DFT results

a-Co65Fe15B13Ta7
functional: r2SCAN
remark: a learned potential made the glass
density: 9.351 g/cm³
mean coordination: 12.455
mean bond length: 2.487 Å
formation energy: 0.026 eV/atom

melt-quenched amorphous La2O3–HfO2–Nb2O5–TiO2 (29.1 mol% La2O3, 34 mol% HfO2, 12.8 mol% Nb2O5, 24.1 mol% TiO2)
functional: r²SCAN+rVV10
remark: a learned potential made the glass
density: 6.338 g/cm³
Young's modulus: 96.026 GPa
mean coordination of the cations: 6.415
mean bond length: 2.250 Å
formation energy: -3.548 eV/atom

amorphous As45Te29Se26
functional: r²SCAN+rVV10
remark: a learned potential made the glass
density: 4.972 g/cm³
Young's modulus: 18.167 GPa
mean coordination: 2.490
mean bond length: 2.547 Å
formation energy: 0.055 eV/atom

melt-quenched amorphous B2O3–ZnO–SiO2 (25.8 mol% B2O3, 37.7 mol% ZnO, 36.5 mol% SiO2)
functional: r²SCAN+rVV10
remark: a learned potential made the glass
density: 2.987 g/cm³
Young's modulus: 52.387 GPa
mean coordination of the cations: 3.689
mean bond length: 1.660 Å
formation energy: -2.428 eV/atom